Computed values

[SOGGA] Zr3C2S [P63/mmc], neutral sulfur-on-carbon antisite, 48-atom cell: mean density of states in a window of roughly ±0.4 eV centred on E_F = 0.295 states/eV per atom